Computed values

Task: estimate the PBEsol ΔSCF on r2SCAN+rVV10 geometries result for a surface Co atom (bonded to H and 9 Co; level with the adsorbate-free surface's top heavy atom; one of 2 alike) beside the adsorbed product of the step H2O → OH* + H* (H2O dissociates at a bond to H) on clean Co(0001) (θ = 1.19 nm⁻²) (remark: its calibration, in a metal, may not carry over; the product may have lower forms; about the mean of a spin-split line).
Answer: core-level Co 2p3/2 binding energy (from the Fermi level, calibrated to one measured line) 778.16 eV

Q: What does PBEsol ΔSCF on r2SCAN+rVV10 geometries give for a Co atom (in C11H10Co2O5; bonded to 4 C and Co, and to Mo of the surface) of the adsorbed product of the step CCTBA → CO* + C11H10Co2O5* (CCTBA dissociates at its Co-C bond) on clean Mo(110) (θ = 0.89 nm⁻²) (remark: its lab check passed, but had no case like this; its calibration, in a metal, may not carry over; the product may have lower forms; less sure for a transition metal in a compound)?
A: The core-level Co 2p3/2 binding energy (from the Fermi level, calibrated to one measured line) is 779.29 eV.